monoclinic BaI₂O₆ in C2/c, potassium dopant on a barium site, 1 out of 4
functional: r²SCAN
substitution energy E_sub: 5.73 eV

Ba2RuSnO6 in Fm-3m, neutral Sn interstitial, 30-atom cell
functional: SOGGA
density of states within about 0.4 eV of the Fermi energy: 0.316 states/eV per atom
spin polarisation of the electronic states near the Fermi level: -59.32 %
total spin magnetic moment of the cell: 3.997 μ_B
largest atomic spin magnetic moment: 1.081 μ_B

monoclinic Zr₃Zn₄In₂ in C2/m, (010) surface, 4.4 Å thick layer
functional: GGA-PBEsol
E_vac − EF: 4.31 eV

cubic NbRhCo₄ in F4̄3m, zinc dopant on a cobalt site, 1 out of 16
functional: r²SCAN
lattice parameter a: 6.686 Å
⟨d⟩ from the doped site to its 6 NNs: 2.401 Å
ΔV_atom/V_atom: 0.580 %